DFT results

According to GGA-PBEsol, brittle cleavage along a (0001) sheet of Ti solutes occupying Co lattice sites in Co (P6$_{3}$/mmc) (Ti areal density 4.78 nm⁻², i.e. 1 per 4 in-plane primitive cells, uncharged cell, interlayer spacing 1.98 Å at the cut) has a normal traction T$_{n}$ at rigid opening δ = 2.2 Å of 6.79 GPa. At the r²SCAN level, cleavage along a (111) plane decorated with H interstitials in Al (Fm$\bar{3}$m) (hydrogen sheet concentration 14.52/nm², equivalent to 1 in each primitive planar cell, neutral supercell, split at an interlayer distance of 2.30 Å) (remark: the guests by themselves already part the crystal) shows a normal traction T$_{n}$ at rigid opening δ = 2.2 Å of 1.68 GPa. At the r²SCAN level, brittle cleavage along a (111) sheet of Sc solutes occupying Cu lattice sites in Cu (Fm$\bar{3}$m) (Sc areal density 4.52 nm⁻², i.e. 1 per 4 in-plane primitive cells, uncharged cell, interlayer spacing 2.06 Å at the cut) shows a normal traction T$_{n}$ at rigid opening δ = 0.25 Å of 16.4 GPa, a normal traction T$_{n}$ at rigid opening δ = 0.45 Å of 19.8 GPa, a normal traction T$_{n}$ at rigid opening δ = 0.5 Å of 19.9 GPa, a normal traction T$_{n}$ at rigid opening δ = 0.65 Å of 19.3 GPa, a normal traction T$_{n}$ at rigid opening δ = 0.9 Å of 16.6 GPa and a normal traction T$_{n}$ at rigid opening δ = 1.4 Å of 10.1 GPa.